## InNbF8 [P1, #1]
r2SCAN+rVV10 results
net magnetic moment μ: 0.00 μB per atom